Calculated properties

Crystal; Space group; Case; Method; Remark; Result
Hf6MnAs2; P-62m; -; PET-OMat-S (machine-learned potential); without LO-TO splitting; maximum zone-center phonon frequency (no LO-TO splitting) 228 cm⁻¹
Cl₆GeSr; No. 225; -; GGA-PBEsol; -; formation enthalpy -1.34 eV per atom
BrCl₅K₂Te; No. 107; -; G0W0+BSE; -; "Eb^exc of the direct-exciton ground state 0.743 eV; spectral position of the lowest-energy bright exciton 3.542 eV; refractive index at λ = 589 nm from the Bethe–Salpeter equation 1.994"
Cl₇InSe; No. 1; -; HSE06+D3; -; "a-axis lattice constant 6.578 Å; b-axis length 8.513 Å; c 10.18 Å; D_calc 2.668 g/cm3; average nearest-neighbor distance 2.264 Å; shortest In–neighbor distance in the first coordination shell 2.325 Å"
Hf₄Se₇Te; No. 156; -4.5% biaxial strain in the (0001) plane; r2SCAN+D3(BJ); -; cell volume per atom 24.1 Å³/atom
CdN₂Sn; No. 122; -; HSE; -; computed smallest direct gap 0.580 eV
Hf₂S₆Ti; No. 12; on the lattice of Hf2TiSe6; rev-vdW-DF2; -; computed smallest direct gap 0.657 eV
Al₃As₂P; No. 119; -; HSE; doubtful; electron effective mass 0.32 m_e